Zr₅Mg₂O₁₂ (P1̄, #2)
functional: HSE
calculated Eg (direct): 5.45 eV
calculated E_gap with SO coupling: 5.36 eV

orthorhombic antiperovskite Ba₃SiO
functional: HSE
calculated Eg (direct): 0.67 eV

Cu₃BS₃ (Pnma, #62)
functional: r²SCAN+rVV10
calculated Eg (direct): 0.34 eV

Ga₂Zn₃N₄ (P6₃mc, #186)
functional: r²SCAN
calculated Eg (direct): 0.24 eV